First-principles data

the gas-phase protolysis Ni(CH2CHCH2)2 + HBr → Ni(CH2CHCH2)Br + CH3CHCH2 by ωB97X-D3(BJ) → Ni-Br distance (new bond in the first product) 2.21 Å, Ni-Br Mayer bond order (new bond in the first product) 0.92, Hirshfeld charge on the Ni in the first product 0.14 e, H-C distance (new bond in the second product) 1.10 Å, H-C Mayer bond order (new bond in the second product) 0.96